Calculations on Sr2TaO3(BO3) (P2_1/m) with r²SCAN yield a density ρ of 5.51 g cm⁻³, a decomposition energy ΔEd (compound minus competing phases) of 60 meV/atom and a cohesion energy of 6.61 eV per atom.
With r²SCAN, we obtain for Ag2NiPdF6 (R-3) a density ρ of 6.33 g cm⁻³, a decomposition energy ΔEd (compound minus competing phases) of 4 meV/atom and a cohesion energy of 3.55 eV per atom.
With r²SCAN, we obtain for TiMnSn4 (P4/nbm) a density ρ of 7.41 g cm⁻³, a decomposition energy ΔEd (compound minus competing phases) of 75 meV/atom, a cohesion energy of 3.56 eV per atom and a total DOS at the Fermi energy of 0.49 per eV per atom.
Calculations on Ni3Be2Sb2 (R-3m) with r²SCAN+rVV10 yield a density ρ of 7.21 g cm⁻³, a decomposition energy ΔEd (compound minus competing phases) of 69 meV/atom, a cohesion energy of 4.29 eV per atom and a total DOS at the Fermi energy of 0.27 per eV per atom.
With r²SCAN+D3, we obtain for Lu3Al5C6 (P3m1) a density ρ of 6.95 g cm⁻³, a decomposition energy ΔEd (compound minus competing phases) of 21 meV/atom and a total DOS at the Fermi energy of 0.024 per eV per atom.
With GGA-PBE, we obtain for ScAg2Al (Fm-3m) a density ρ of 6.62 g cm⁻³, a decomposition energy ΔEd (compound minus competing phases) of -18 meV/atom, a cohesion energy of 3.49 eV per atom and a total DOS at the Fermi energy of 0.41 per eV per atom.
With r²SCAN+rVV10, we obtain for LiCaH3 (Pm-3m) a density ρ of 1.78 g cm⁻³, a decomposition energy ΔEd (compound minus competing phases) of 30 meV/atom and a cohesion energy of 2.75 eV per atom.
Calculations on lead(II) selenide (PbSe) (R3) with r²SCAN+rVV10 yield a density ρ of 6.61 g cm⁻³, a decomposition energy ΔEd (compound minus competing phases) of 177 meV/atom and a cohesion energy of 3.39 eV per atom. In experiments on PbSe (Fm-3m), the cohesive energy is 523 kJ/mol, or 2.71 eV per atom (heats of formation). In experiments on PbSe (cubic, Fm-3m), the density is 8.15 g/cm³.
With r²SCAN, we obtain for NaYSF2 (P4mm) a density ρ of 3.39 g cm⁻³ and a cohesion energy of 5.16 eV per atom.
With r²SCAN, we obtain for 10H-carborundum (P3m1) a density ρ of 3.22 g cm⁻³, a decomposition energy ΔEd (compound minus competing phases) of -300 meV/atom and a cohesion energy of 6.44 eV per atom. Experiment gives SiC (moissanite (hexagonal), P63mc) a density of 3.2 g/cm³. Experiment gives SiC (phase not stated) a cohesive energy of 1180 kJ/mol.
Calculations on alpha-PbO2-type titania with r²SCAN yield a density ρ of 4.33 g cm⁻³ and a cohesion energy of 6.77 eV per atom. When TiO2 (Pbcn) is measured, the density is 4.37 g/cm³ (srilankite). When TiO2 (rutile, P42/mnm) is measured, the cohesive energy is 6.5805 eV per atom (0 K).
With GGA-PBE, we obtain for MoRe4Al5 (P4/n) a density ρ of 11.13 g cm⁻³, a decomposition energy ΔEd (compound minus competing phases) of 1 meV/atom, a cohesion energy of 5.78 eV per atom and a total DOS at the Fermi energy of 0.36 per eV per atom.
With r²SCAN+U, we obtain for Li2MnVO4 (Pc) a density ρ of 4.15 g cm⁻³.
Calculations on Zr2V3Os (P6_3/mmc) with r²SCAN yield a density ρ of 8.80 g cm⁻³, a decomposition energy ΔEd (compound minus competing phases) of 17 meV/atom, a cohesion energy of 5.91 eV per atom and a total DOS at the Fermi energy of 0.74 per eV per atom.
With r²SCAN, we obtain for BaCo3O6 (Cmcm) a density ρ of 5.41 g cm⁻³, a decomposition energy ΔEd (compound minus competing phases) of -39 meV/atom, a cohesion energy of 5.06 eV per atom and a total DOS at the Fermi energy of 0.21 per eV per atom.
Calculations on NbBS (P-3m1) with r²SCAN+rVV10 yield a density ρ of 5.33 g cm⁻³, a decomposition energy ΔEd (compound minus competing phases) of -25 meV/atom, a cohesion energy of 6.44 eV per atom and a total DOS at the Fermi energy of 0.20 per eV per atom.
Calculations on ErRuSn (Imm2) with GGA-PBE yield a density ρ of 10.29 g cm⁻³, a decomposition energy ΔEd (compound minus competing phases) of -31 meV/atom and a total DOS at the Fermi energy of 0.71 per eV per atom.
Calculations on silver(I) iodide (AgI) (P-3m1) with r²SCAN+D4 yield a density ρ of 6.00 g cm⁻³ and a decomposition energy ΔEd (compound minus competing phases) of -88 meV/atom. Experimentally, AgI (α (hexagonal), P63mc) has a density of 5.683 g/cm³ (303 K).
Calculations on KBiTiS4 (Pmma) with r²SCAN+rVV10 yield a density ρ of 3.69 g cm⁻³, a decomposition energy ΔEd (compound minus competing phases) of 58 meV/atom and a cohesion energy of 4.09 eV per atom.
Calculations on Pt2MnAl (I4/mmm) with r²SCAN yield a density ρ of 13.51 g cm⁻³, a decomposition energy ΔEd (compound minus competing phases) of 27 meV/atom, a cohesion energy of 5.45 eV per atom and a total DOS at the Fermi energy of 0.26 per eV per atom.
With r²SCAN+U+rVV10, we obtain for tavorite-type ferric hydroxysulfate a density ρ of 3.26 g cm⁻³ and a decomposition energy ΔEd (compound minus competing phases) of -17 meV/atom.
With GGA-PBE, we obtain for Mn2VGa (Fm-3m) a density ρ of 7.79 g cm⁻³, a decomposition energy ΔEd (compound minus competing phases) of -11 meV/atom, a cohesion energy of 4.16 eV per atom and a total DOS at the Fermi energy of 0.82 per eV per atom.
Calculations on CsLuSe2 (P63/mmc) with r²SCAN+rVV10 yield a density ρ of 6.33 g cm⁻³, a decomposition energy ΔEd (compound minus competing phases) of -75 meV/atom and a cohesion energy of 4.67 eV per atom.
Calculations on C5H2N3Cl (Pmm2) with r²SCAN+D4 yield a density ρ of 0.79 g cm⁻³.